* Cu<sub>3</sub>Ta<sub>14</sub>S<sub>24</sub> in P1: r²SCAN+rVV10 (remark: with most of the surface rearranged) elongation of the crystal's equilibrium form 1.03, flatness of the crystal's equilibrium form 1.81, relative area of the most exposed facet family in the Wulff construction 38 %, weighted surface energy γ̄ (Wulff shape) 1.178 J m⁻², energy of formation for a particle 5 nanometres in size -1.005 eV/atom, ECS sphericity 0.88